Formula; Symmetry; Functional; Result
Ge4Sb2Te7; R-3m; r2SCAN+rVV10; "shear modulus 29 GPa; Young's modulus 70 GPa"
AlSiCN; P3m1; r2SCANh; volume 10.3 Å³ per atom
cuspidine-type La4Ga2O9; -; HSE06; computed band gap 5.33 eV
(0001) Na2AgIn2 surface; R-3m; r²SCAN; surface energy 0.23 J/m²